DFT results

Calculations on one Re atom on free-standing monolayer h-BN with a single N vacancy with HSE06+rVV10 on r²SCAN+rVV10 geometries (remark: the same calculation in r2SCAN+rVV10 missed its lab check) yield an energy relative to an adatom on the pristine sheet at its deepest site of -5.12 eV and a saddle-point energy for permeation through the sheet, relative to an adatom on the pristine sheet of -1.26 eV.
Calculations on individual Re atom on free-standing graphene with a pore-6 defect (six atoms of one ring removed) and 6 O substitutionals on the rim sites with rev-vdW-DF2 on r²SCAN+rVV10 geometries (remark: the same calculation in r2SCAN+rVV10 missed its lab check; a lower state that displaces an atom of the sheet isn't counted) yield an energy relative to an adatom on the pristine sheet at its deepest site of -2.12 eV.